DFT results

Task: estimate the r²SCAN result for Ag3PtF7 (space group No. 8).
Answer: energy separation between the two highest valence bands 0.05 eV